Computed values

| Compound | Functional | Singlet-triplet energy difference of the attacking reactant [kJ mol⁻¹] |
|---|---|---|
| B(OCH3) + H3C–SiH3 insertion reaction | CCSD(T) (PySCF, basis: cc-pV(T+d)Z) | 288.50 |